Crystal & Case & Functional & Remark & Result \\
\hline
isolated system of one neutral neon atom and one neutral tungsten atom & lowest electronic state found, the interaction energy over the bare nuclei's repulsion & scalar-relativistic r2SCAN & not checked against measurements; lacks spin-orbit coupling, which matters here & screening function Φ(R = 2.4 Å) 9.42e-05; screening function Φ(R = 2.6 Å) 5.3e-05; screening function Φ(R = 2.8 Å) 2.85e-05; screening function Φ(R = 3 Å) 1.39e-05 \\
thermal atomic layer deposition of IrSi from cyclopentadienyliridium dicarbonyl and then SiH3CH3 on the silicon-terminated IrSi(011) surface (lattice parameters b < a < c) & doses: 10 Pa for 2 s then 100 Pa for 10 s, with 5 s purges & a mean-field microkinetic model on RPBE//rev-vdW-DF2 (worse than guessing on published processes) & this model missed its lab check; growth from the precursor alone may be false; the precursor already loosens a ligand as it lands; the model has no sink for the precursor's carbon, so any that stays limits growth; no growth of IrSi, with solid C favoured; that may be false, as this functional puts deposition too far uphill & net growth per cycle (GPC) of Ir at 100 °C 0.00 atoms/nm²; net growth per cycle (GPC) of Si at 100 °C 0.00 atoms/nm²; net growth per cycle (GPC) of Ir at 200 °C 0.00 atoms/nm²; net growth per cycle (GPC) of Si at 200 °C 0.00 atoms/nm² \\
wurtzite GaN with Gd on 33.3% of the cation sites & (0001) film at -1% biaxial strain, one quasi-random Ga32Gd16N48 cell & r2SCAN+rVV10 & not checked against measurements & v_L along c at constant D 5.95 km s⁻¹ \\
the gas-phase dissociative electron attachment e⁻ + SiCl3(dmae) → SiCl2(dmae) + Cl⁻ & dmae: 2-dimethylaminoethoxo & r2SCAN-D4//ωB97X-D3(BJ) & not checked against measurements & thermochemical reaction threshold ΔE(0 K) 0.79 eV \\
amorphous SiO2 with a methylated surface, used as a model of SiOCH, having 2.8 Si-CH3 and 1.4 OH per square nanometer & reaction MeSH → SMe* + H* (by S-H scission, opening one of the surface's Si-O bonds; MeSH = methanethiol), 1.45 nm² cell, gas at 10 Pa & transition-state theory on ωB97M-V//r2SCAN+rVV10 & r2SCAN+rVV10 missed its lab check on sticking probabilities; one patch of a glass that a learned potential made; the slab may have a lower form & Arrhenius activation energy of the reaction from the adsorbed state at 250 °C 1.54 eV; log10 k_fwd (k_fwd in s⁻¹, adsorbed reactant) at 250 °C -3.4; common logarithm of the rate coefficient for the reverse process (per second) at 250 °C 1.4; log10 of the forward rate per site in s⁻¹ at 250 °C, ignoring the reverse reaction -10.3 \\
gaseous HfCl3(NEt2) & name: trichloro(diethylamido)hafnium & PBE0-D3(BJ)//ωB97X-D3(BJ) & not checked against measurements & vertical ionization energy 8.77 eV; adiabatic ionization potential 8.19 eV; AEA 0.62 eV; first VDE of the corresponding monoanion 1.58 eV \\
amorphous Si3N4 with 4.3 NH2 and 4.3 NH per nm² & reaction [CH3O3S]* + HfCl4 → Cl* + [CH3O3S]HfCl3 at a full inhibitor layer of methanesulfonic acid (bound by MeSO3H + NH2* → CH3SO3* + NH3; 3.4 per nm²), less one molecule per cell,, 1.16 nm² cell & rev-vdW-DF2//r2SCAN+rVV10 & not checked against measurements; its edge-sharing tetrahedra may be unusually reactive; one patch of a glass that a learned potential made; the slab has a lower form & E_TS relative to the separated reactants 1.06 eV; ΔE‡ (from the adsorbed state) 2.07 eV; reaction energy with the products still adsorbed, referenced to the separated reactants 0.70 eV; reaction energy from the separated reactants to the separated products 0.43 eV \\
gaseous OsBr⁻ & quintet, anion of: osmium monobromide & ωB97M-V//ωB97X-D3(BJ) & the triplet is spin-contaminated, so the true gap may differ much & quintet-to-triplet electronic energy change 0.60 eV \\